Relaxed structures from a DFT study of the reaction SiCl4* → SiCl3* + Cl* on Si-terminated NbSi2(10-12) precovered with 5.2 I per nm²

They can include metastable forms and reference structures, such as a clean host or a free molecule. Learned potentials proposed many of the starting structures, and made any amorphous part.

A slab (I8Nb27Si60), relaxed in rev-vdW-DF2 with the first 45 atoms held:
95
Lattice="14.3393 0 0 -4.658 10.7008 0 0 0 27.5" pbc="T T F"
Si 10.837 1.617 6
Si 6.56 2.243 6.037
Si -0.275 5.184 6
Si 9.787 5.81 6.037
Si 2.952 8.751 6
Si -1.325 9.377 6.037
Si 13.782 0.504 6.487
Si 2.67 4.071 6.487
Si 5.897 7.638 6.487
Nb 8.364 0.541 6.881
Si 4.105 1.081 6.863
Nb 11.592 4.108 6.881
Si 7.332 4.648 6.863
Nb 0.479 7.674 6.881
Si 10.559 8.215 6.863
Nb 0.284 2.986 7.313
Nb 3.511 6.553 7.313
Nb 6.738 10.12 7.313
Nb 1.702 0.082 7.744
Nb 4.929 3.648 7.744
Nb 8.156 7.215 7.744
Si 9.119 3.031 7.763
Si -1.993 6.598 7.763
Si 1.234 10.165 7.763
Si 12.238 1.901 8.138
Si 1.126 5.468 8.138
Si 4.353 9.035 8.138
Si 6.803 2.023 8.588
Si 2.526 2.649 8.626
Si 10.03 5.59 8.588
Si 5.753 6.216 8.626
Si -1.082 9.157 8.588
Si 8.981 9.783 8.626
Si 9.748 0.911 9.076
Si -1.364 4.478 9.076
Si 1.863 8.045 9.076
Nb 4.331 0.947 9.47
Si 0.071 1.487 9.451
Nb 7.558 4.514 9.47
Si 3.298 5.054 9.451
Nb 10.785 8.081 9.47
Si 6.525 8.621 9.451
Nb 10.589 3.393 9.901
Nb -0.523 6.96 9.901
Nb 2.704 10.526 9.901
Nb 12.008 0.495 10.281
Si 5.093 3.433 10.326
Nb 0.903 4.072 10.285
Si 8.323 7.001 10.323
Nb 4.127 7.636 10.287
Si -2.787 10.566 10.322
Si 8.221 2.297 10.706
Si 11.453 5.859 10.707
Si 0.339 9.432 10.704
Si 12.831 3.05 11.124
Si 1.727 6.638 11.148
Si 4.952 10.202 11.147
Si 2.686 2.41 11.237
Si 5.915 5.978 11.241
Si 9.141 9.546 11.239
Si 5.735 1.31 11.749
Si 8.953 4.879 11.742
Si -2.145 8.444 11.742
Nb 0.279 1.381 11.999
Nb 3.503 4.955 11.992
Nb 6.731 8.522 11.993
Si 10.482 1.861 12.18
Si -0.623 5.428 12.184
Si 2.589 8.991 12.176
Nb 3.353 0.206 12.434
Nb 6.574 3.774 12.442
Nb 9.806 7.343 12.438
Nb 8.004 0.812 12.841
Nb 0.122 7.95 12.838
Si 12.248 0.316 12.911
Si 1.185 3.937 12.907
Nb 11.213 4.398 12.866
Si 4.387 7.493 12.909
Si 4.208 2.752 13.111
Si 7.444 6.328 13.111
Si -3.654 9.882 13.1
Si -1.175 2.879 13.527
Si 8.905 3.105 13.514
Si -2.197 6.697 13.515
Si 1.024 10.252 13.514
Si 2.136 6.474 13.734
Si 5.308 9.982 13.734
I 3.129 1.507 15.125
I 6.375 5.097 15.109
I 9.625 8.654 15.118
I 6.924 0.462 15.559
I 10.125 4.042 15.586
I -0.942 7.607 15.561
I 2.555 5.828 16.169
I 5.772 9.381 16.173
